Compound  Space group  Functional  Atomic volume [Å3/atom]
C15 LuFe2  Fd-3m  PET-OMATPES (a learned potential that was trained on r²SCAN), at its own relaxed structure and not DFT's  15.5